Calculated properties

MnFeCo3PtNi2 (P2/m)
functional: PET-OMat-S (machine-learned potential)
atomic volume: 12 Å3/atom

Si4C3Ge (Pmn21)
functional: PET-OMat-S (machine-learned potential)
atomic volume: 13 Å3/atom

Ag2SnSTe2 (#36)
functional: r2SCAN meta-GGA
atomic volume: 30 Å3/atom

SrMgAgZn (#160)
functional: DFT (PBEsol)
atomic volume: 25 Å3/atom

Ti6C2N (#136)
functional: r2SCAN meta-GGA
atomic volume: 13 Å3/atom

Cs4Mg2SnSi (#38)
functional: BEEF-vdW
atomic volume: 47 Å3/atom

MgZn4O5 (#71)
functional: HSE06 hybrid DFT
atomic volume: 10 Å3/atom

MgY3Pd2CuAl2 (Amm2)
functional: r2SCAN meta-GGA
atomic volume: 20 Å3/atom

Pd2Ag5 (#12)
functional: DFT (PBEsol)
atomic volume: 16 Å3/atom

HfZrSiGeO8 (#119)
functional: r2SCAN meta-GGA
atomic volume: 11 Å3/atom

InAlAsSb (#31)
functional: PET-MAD-S 1.6 (machine-learned potential)
atomic volume: 29 Å3/atom

Rb2Na2Pb4SbAs3 (#8)
functional: r2SCAN meta-GGA
atomic volume: 33 Å3/atom

La6CuAuAl6Si4 (P-62m)
functional: r2SCAN meta-GGA
atomic volume: 22 Å3/atom

LaCu2Ag2Si2 (P2/m)
functional: DFT (PBEsol)
atomic volume: 17 Å3/atom

In3Al3GaP2As5 (#8)
functional: DFT-LDA
atomic volume: 24 Å3/atom

TaW3Mo2 (#123)
functional: EAM (force field)
atomic volume: 16 Å3/atom

LuNbSi (P4/nmm)
functional: PET-MAD-S 1.6 (machine-learned potential)
atomic volume: 20 Å3/atom

Zr2VGe6 (#21)
functional: HSE06 hybrid DFT
atomic volume: 17 Å3/atom

ZnTaNO2 (#140)
functional: HSE06 hybrid DFT
atomic volume: 11 Å3/atom

Hf2Nb2CN2 (Imm2)
functional: DFT (PBEsol)
atomic volume: 13 Å3/atom

Ca2MgPd2 (Immm)
functional: SevenNet-0 (machine-learned potential)
atomic volume: 23 Å3/atom

Cs2TaBr3ClI2 (#42)
functional: MACE-MPA-0 (machine-learned potential)
atomic volume: 42 Å3/atom

ZnCd3Se8 (#148)
functional: DFT (PBEsol)
atomic volume: 23 Å3/atom

Ta2ReMn (#51)
functional: r2SCAN meta-GGA
atomic volume: 15 Å3/atom